Simulation summary

Pb2ZrTiO6 (space group Cm, monoclinic) by BLYP (remark: doubtful) => electron band mass 0.61 m0
Ba2CaWO6 (space group Fm-3m, cubic), +1.6% equibiaxial strain in (001), other strain components zero by GGA-PBEsol (remark: doubtful) => electron band mass 0.82 m0
AlGaP2Se8 (space group C2, monoclinic) by GGA-PBEsol => electron band mass 0.57 m0
Pb3MgS4 (space group R-3m, rhombohedral) by GGA-PBEsol (remark: doubtful: the gap is so narrow that the bands may be inverted) => electron band mass 0.26 m0
CuMn2BiSe4 (space group Cm, monoclinic), +1% axial strain in the [010] direction by GGA-PBEsol => electron band mass 0.89 m0
MgZn7S6Se2 (space group P3m1, trigonal), biaxial ε∥ = -1.5%, (0001) plane by GGA-PBEsol => electron band mass 0.16 m0
YInAl2N4 (space group Pmm2) by GGA-PBEsol (remark: doubtful) => electron band mass 0.31 m0
HfSi5N8 (space group I-4) by GGA-PBE => electron band mass 0.45 m0